Simulation summary

Crystal	Symmetry	Functional	Remark	E_form [eV per atom]
Al₃GaPSb₃	R3m	PET-MAD-S 1.6 (machine-learned potential)	-	-0.27
SSe₃Zr₂	Pm	LDA	doubtful: it includes the strain energy of another functional's geometry	-1.43
SrCaNI	P-6m2	PBEsol	-	-1.30
Fe₂Ni₃Pt	P4/mmm	PBEsol	-	-0.03
GeMo₃SnW₃	R3	LDA+SOC	doubtful: it includes the strain energy of another functional's geometry	0.09
N₃YZr₂	P3̄m1	vdW-DF2	-	-1.79
Bi₂LaLi₃	P3̄m1	r2SCAN	-	-0.89
CoRh₃	Pm3̄m	OFR2	-	0.06